Computed values

hybrid DFT (HSE06) gives a C vacancy near the interface of SiO2 on 4H-SiC(1-100) (5.6 Å past interface 1 into 4H-SiC, position bonded to 4 silicon atoms) (remark: one site in one model; this method missed its lab check) a transition level above valence band of 4H-SiC (+2/+1) of 1.48 eV, a transition level below conduction band of 4H-SiC (+2/+1) of 1.66 eV, a transition level above valence band of amorphous SiO2 (+2/+1) of 3.64 eV, a transition level below conduction band of amorphous SiO2 (+2/+1) of 3.84 eV, a transition level above valence band of 4H-SiC (+1/0) of 1.67 eV and a transition level below conduction band of 4H-SiC (+1/0) of 1.46 eV.